Calculated properties

Calculations on Hf replacing Zr in ScZr2Al (P4/mmm) (6.25% Hf) with r2SCAN meta-GGA yield a N(E) within ~0.4 eV of EF of 0.959 states/eV per atom.
Calculations on the neutral O interstitial in CaMgIn (I4/mmm) (30-atom cell) with GGA-PBEsol yield a N(E) within ~0.4 eV of EF of 0.639 states/eV per atom.
With GGA-PBEsol, we obtain for Al substituting for Pt (site 2 of 4) in Pt9Zn2Sn (P4/mmm) (1 in 18) a N(E) within ~0.4 eV of EF of 0.556 states/eV per atom.
Calculations on Hf5TaW2C8 (P2/m) with r2SCAN meta-GGA yield a N(E) within ~0.4 eV of EF of 0.246 states/eV per atom and an alloy formation enthalpy from the R-3m parent compounds Ta3WC4 and Hf3WC4 of -21.41 meV atom⁻¹.
With r2SCAN meta-GGA, we obtain for the neutral N interstitial in Pd6AgBi (P4/mmm) (32-atom cell) (remark: doubtful: the average over energy may be far from the value at the Fermi level itself, and can even change the other way) a N(E) within ~0.4 eV of EF of 0.611 states/eV per atom.
With r2SCAN+SOC, we obtain for Zr replacing Hf (site 2 of 3) in Hf3Ta2NbC6 (P3m1) (1 in 9) a N(E) within ~0.4 eV of EF of 0.241 states/eV per atom.
Calculations on Pd replacing Nb in A15 Nb3Si (Pm-3n) (1 in 24) with HSE06 hybrid DFT yield a N(E) within ~0.4 eV of EF of 0.678 states/eV per atom.
Calculations on a neutral S vacancy defect in Sc2SbS (R3m) (28-atom cell) with HSEsol yield a N(E) within ~0.4 eV of EF of 0.474 states/eV per atom.
Calculations on Ga substituting for Ni in PdNiGe (P4/nmm) (25% Ga) with rev-vdW-DF2 yield a N(E) within ~0.4 eV of EF of 0.562 states/eV per atom.
With DFT-LDA, we obtain for I substituting for Te in Ag2ZnGeTe4 (I-42m) (1 in 16) a N(E) within ~0.4 eV of EF of 0.249 states/eV per atom.
Calculations on a neutral Y vacancy defect (16-fold site) in Y3Cu7Zn2 (C2/m) (36-atom cell) with r2SCAN meta-GGA yield a N(E) within ~0.4 eV of EF of 0.534 states/eV per atom.
With DFT-LDA, we obtain for Pb replacing W in W2C (P-31m) (1 in 18) a N(E) within ~0.4 eV of EF of 0.512 states/eV per atom.
Calculations on neutral Ni on the Co site in CoPd2Ni2 (I4/mmm) (25-atom cell) with GGA-PBEsol yield a N(E) within ~0.4 eV of EF of 1.346 states/eV per atom, a spin polarization near the Fermi level of -64.98 %, a net spin magnetization integrated over the cell of 18.41 Bohr magnetons and a largest single-site spin moment (m_max) of 1.962 Bohr magnetons.
Calculations on a neutral Al vacancy defect (next to 6 Al and 8 Ni) in PtNi5Al6 (Pmmm) (24-atom cell) with GGA-PBEsol yield a N(E) within ~0.4 eV of EF of 0.502 states/eV per atom.
Calculations on the neutral H interstitial in Ba2Pt3Zn6 (P31m) (33-atom cell) with DFT-LDA yield a N(E) within ~0.4 eV of EF of 0.362 states/eV per atom.
With r2SCAN meta-GGA, we obtain for a neutral Hf vacancy defect (site 4 of 4) in Hf4NbCN4 (R3m) (30-atom cell) a N(E) within ~0.4 eV of EF of 0.262 states/eV per atom.
With r2SCAN+rVV10, we obtain for Sb replacing Si in Fe2Si (P-3m1) (8.33% Sb) (remark: doubtful: the run may have ended in a false, metastable or unconverged electronic or spin state) a N(E) within ~0.4 eV of EF of 0.735 states/eV per atom, a spin polarization near the Fermi level of -26.64 %, a net spin magnetization integrated over the cell of 42.27 Bohr magnetons and a largest single-site spin moment (m_max) of 2.732 Bohr magnetons.
Calculations on Hf2Zr3TiN6 (C2/m) with r2SCAN+rVV10 yield a N(E) within ~0.4 eV of EF of 0.362 states/eV per atom.
Calculations on Hf3WAl8 (R3m) with GGA-PBEsol yield a N(E) within ~0.4 eV of EF of 0.485 states/eV per atom.
Calculations on Al replacing In in CuAl2-type AgIn2 (25% Al) with GGA-PBEsol yield a N(E) within ~0.4 eV of EF of 0.374 states/eV per atom.
With HSE06 hybrid DFT, we obtain for PtAu3Ag4 (P-1) a N(E) within ~0.4 eV of EF of 0.263 states/eV per atom.
With r2SCAN meta-GGA, we obtain for a neutral Rh vacancy defect (next to 2 Mo and 10 Rh) in MoRh7 (Fm-3m) (32-atom cell) a N(E) within ~0.4 eV of EF of 1.110 states/eV per atom.
Calculations on a neutral La vacancy defect in LaZnAl2Si (I4mm) (25-atom cell) with HSE06 hybrid DFT yield a N(E) within ~0.4 eV of EF of 0.342 states/eV per atom.
With HSE12s, we obtain for a neutral Se vacancy defect (4-fold site) in Co4PdSe8 (I-4m2) (26-atom cell) a N(E) within ~0.4 eV of EF of 0.293 states/eV per atom.
Calculations on Pd substituting for Ir in Y4RuIr (C2/c) (1 in 4) with HSE06 hybrid DFT yield a N(E) within ~0.4 eV of EF of 0.670 states/eV per atom.
With HISS, we obtain for Ni4AuIn (F-43m) (remark: not the ground state; doubtful) a N(E) within ~0.4 eV of EF of 0.567 states/eV per atom.
Calculations on Sr substituting for Ca (6-fold site) in Ca5Ir3O12 (P-62m) (1 in 10) with vdW-DF2 yield a N(E) within ~0.4 eV of EF of 0.554 states/eV per atom.
Calculations on Ba2Mg3In4Al (P-4m2) with HSE03 yield a N(E) within ~0.4 eV of EF of 0.395 states/eV per atom.
Calculations on W replacing Ta in gamma′-TaCo3 (1 in 8) with r2SCAN+SOC yield a N(E) within ~0.4 eV of EF of 0.784 states/eV per atom.
Calculations on a neutral Cu vacancy defect in Ag6Cu (I4/mmm) (35-atom cell) with r2SCAN meta-GGA yield a N(E) within ~0.4 eV of EF of 0.268 states/eV per atom.
Calculations on the neutral N interstitial in ZrTi3V2Si6 (Pm) (24-atom cell) with HSE06 hybrid DFT yield a N(E) within ~0.4 eV of EF of 0.451 states/eV per atom.
With HSE12s, we obtain for TiB (Pnma) a N(E) within ~0.4 eV of EF of 0.369 states/eV per atom.